Computed values

formula, theory, relative energy vs. the P21/c polymorph [meV per atom]
cubic zirconium oxide, r²SCAN, 56.15